crystal & space group & method & heat of formation [eV per atom] \\
\hline
Al3GaP2As2 & Pmm2 & LDA & -0.5 \\